DFT results

ωB97M-V/C-PCM//B3LYP-D4 gives H3O⁺-promoted hydrolysis of the Si–F bond of Si(OH)3-F in aqueous acid (with 2 extra explicit water molecules and 1 M etchant, via an associative route) (remark: this method missed its lab check; probably too high, as the hydronium must stay beside the bond) a Gibbs energy of the reactant complex relative to the separated reactants (25 °C) of 21.9 kJ/mol, a Gibbs energy of the first transition state relative to the separated reactants (Si-O forms, 25 °C) of 62.5 kJ/mol, a Gibbs energy of the intermediate relative to the separated reactants (adduct, 25 °C) of 63.4 kJ/mol, a Gibbs energy of the second transition state relative to the separated reactants (Si-F breaks and 2 H transfers, 25 °C) of 88.4 kJ/mol and a Gibbs energy of the product complex relative to the separated reactants (25 °C) of 66.0 kJ/mol. ωB97M-V/SMD//B3LYP-D4 gives Si-Si scission by F⁻(aq) (Si model cluster: Si(OH)3-SiH2SiH3) (with 3 extra explicit water molecules and 1 M etchant, via an associative route) (remark: this method missed its lab check) a Gibbs energy of the reactant complex relative to the separated reactants (25 °C) of 12.3 kJ/mol, a Gibbs energy of the first transition state relative to the separated reactants (Si-F forms, 25 °C) of 39.1 kJ/mol, a Gibbs energy of the first intermediate relative to the separated reactants (adduct, 25 °C) of 19.9 kJ/mol, a Gibbs energy of the second transition state relative to the separated reactants (Si-Si breaks, 25 °C) of 36.6 kJ/mol, a Gibbs energy of the second intermediate relative to the separated reactants (with the bond broken and a new group on the center, 25 °C) of 9.2 kJ/mol and a Gibbs energy of the third transition state relative to the separated reactants (H transfer, 25 °C) of 18.3 kJ/mol. PBE0-D3(BJ)/SMD//B3LYP-D4 gives NH2O⁻-induced Si–Si bond breaking in water at a SiHF-Si edge position of the H-passivated Si10 cage mimicking Si(100) (with 3 extra explicit water molecules and 1 M etchant, via an associative route) (remark: this method missed its lab check) a Gibbs energy of the reactant complex relative to the separated reactants (25 °C) of 24.2 kJ/mol, a Gibbs energy of the first intermediate relative to the separated reactants (adduct, 25 °C) of -33.1 kJ/mol, a Gibbs energy of the second transition state relative to the separated reactants (Si-O forms and H transfer, 25 °C) of 13.9 kJ/mol, a Gibbs energy of the second intermediate relative to the separated reactants (adduct, 25 °C) of -6.8 kJ/mol, a Gibbs energy of the third transition state relative to the separated reactants (Si-Si breaks, 25 °C) of -5.0 kJ/mol and a Gibbs energy of the third intermediate relative to the separated reactants (with the bond broken and a new group on the center, 25 °C) of -23.5 kJ/mol. PBE0-D3(BJ)/SMD//B3LYP-D4 gives the aqueous cleavage of the Si-O bond of Si(CH3)(OH)2-OSiH3 (a cluster model of a low-k organosilicate) by water (2 further explicit waters, in pure water, associative path) (remark: this method missed its lab check) a Gibbs energy of the reactant complex relative to the separated reactants (25 °C) of 11.0 kJ/mol, a Gibbs energy of the first transition state relative to the separated reactants (Si-O forms and 2 H transfers, 25 °C) of 102.3 kJ/mol, a Gibbs energy of the first intermediate relative to the separated reactants (adduct, 25 °C) of 103.2 kJ/mol, a Gibbs energy of the second intermediate relative to the separated reactants (adduct, 25 °C) of 60.1 kJ/mol, a Gibbs energy of the third transition state relative to the separated reactants (Si-O breaks and 3 H transfers, 25 °C) of 109.5 kJ/mol and a Gibbs energy of the product complex relative to the separated reactants (25 °C) of 22.1 kJ/mol. PBE0-D3(BJ)/SMD//B3LYP-D4 predicts that the aqueous oxidation of the Si-H bond of SiH-H on an edge of a ten-atom cage cut from silicon and capped with H, as on a (100) face (a cluster model of silicon) by H2SO5 (one-step oxidation mechanism, with 3 additional explicit waters, etchant as a preformed complex at 1 M) (remark: this method missed its lab check) has a Gibbs energy of the reactant complex relative to the separated reactants (25 °C) of 29.3 kJ/mol, a Gibbs energy of the transition state relative to the separated reactants (Si-O forms, H-O forms, Si-H breaks, O-O breaks and H transfer, 25 °C) of 105.9 kJ/mol and a Gibbs energy of the product complex relative to the separated reactants (25 °C) of -400.7 kJ/mol.